1. intermediate in the aqueous cleavage of the Si-C bond of Si(OSiH3)2(OH)-CH3 (a cluster model of a low-k organosilicate) by HF with H3O⁺, 3 further explicit waters, etchant at 1 mol/L, its parts already together, associative path; at this point: adduct: ωB97M-V/SMD//B3LYP-D4 Wiberg bond index of the Si–C bond to the leaving group 0.81, IAO charge on the central Si atom 1.82 e, leaving-carbon IAO charge -0.92 e, bond order (Wiberg) of the new Si–F linkage 0.50
2. the first transition state in the aqueous cleavage of the Si-C bond of Si(OH)3-C2H5 (a cluster model of a low-k film, as made or after a plasma) by acid hydrolysis with H3O⁺, 3 further explicit waters, etchant at 1 mol/L, dissociative path; at this point: Si-C breaks and H transfer: ωB97M-V/SMD//B3LYP-D4 Wiberg bond index of the Si–C bond to the leaving group 0.43, IAO charge on the central Si atom 1.92 e, leaving-carbon IAO charge -0.73 e
3. second transition state in the aqueous cleavage of the Si-C bond of SiF3-C2H5 (a cluster model of a low-k film, as made or after a plasma) by HF2⁻, 3 further explicit waters, etchant at 1 mol/L, associative path; at this point: Si-F forms and H transfer: ωB97M-V/SMD//B3LYP-D4 Wiberg bond index of the Si–C bond to the leaving group 0.72, IAO charge on the central Si atom 1.91 e, leaving-carbon IAO charge -0.74 e, Si-F WBO (bond being formed) 0.22
4. third transition state in the aqueous cleavage of the Si-C bond of SiF3-CH2CH2SiH3 (a cluster model of SiC or SiCO) by HF2⁻, 3 further explicit waters, etchant at 1 mol/L, associative path; at this point: Si-C breaks and H transfer: ωB97M-V/SMD//B3LYP-D4 Wiberg bond index of the Si–C bond to the leaving group 0.38, IAO charge on the central Si atom 1.96 e, leaving-carbon IAO charge -0.73 e
5. second transition state in the aqueous cleavage of the Si-C bond of SiF3-CH2NH2 (a cluster model of a low-k film, as made or after a plasma) by F⁻, 3 further explicit waters, etchant at 1 mol/L, associative path; at this point: Si-F forms: ωB97M-V/SMD//B3LYP-D4 Wiberg bond index of the Si–C bond to the leaving group 0.69, IAO charge on the central Si atom 1.88 e, leaving-carbon IAO charge -0.56 e, Si-F WBO (bond being formed) 0.15
6. first intermediate in the aqueous cleavage of the Si-C bond of SiF3-CH=CH2 (a cluster model of a low-k film, as made or after a plasma) by water, 3 further explicit waters, in pure water, associative path; at this point: adduct: ωB97M-V/SMD//B3LYP-D4 Wiberg bond index of the Si–C bond to the leaving group 0.77, IAO charge on the central Si atom 1.92 e, leaving-carbon IAO charge -0.62 e, bond order (Wiberg) of the new Si–O linkage 0.56
7. the intermediate in the aqueous cleavage of the Si-C bond of Si(OH)3-CH3 (a cluster model of a low-k organosilicate) by HF2⁻, 4 further explicit waters, etchant at 1 mol/L, associative path; at this point: adduct: ωB97M-V/SMD//B3LYP-D4 Wiberg bond index of the Si–C bond to the leaving group 0.76, IAO charge on the central Si atom 1.82 e, leaving-carbon IAO charge -0.93 e, bond order (Wiberg) of the new Si–F linkage 0.45